Sc9Be4Si8Te3 (space group P-62m); DFT (r2SCAN); compression modulus: 96 GPa